Computed values

ZrWGe2Si2 [Amm2] / r²SCAN+D3(BJ) (remark: doubtful: it includes the strain energy of another functional's geometry) / heat of formation -0.2 eV per atom
Sc2AlAs3 [Immm], (001)-oriented surface, 17.2 Å thick film / LDA (remark: doubtful: it includes the strain energy of another functional's geometry) / surface energy 1.4 J/m2
ScAl5N6 [R3], S_N defect (site 4 of 4), 1 out of 12 / PBE (remark: doubtful: the moment doesn't fit the electron count, so bands are partly filled on this k-mesh) / net spin magnetisation per cell 0.844 μB / largest on-site spin moment 0.190 μB
Li3Ga2 [R-3m], (0001) surface, 4.6 Å film / PBEsol (remark: doubtful) / vacuum work function 2.7 eV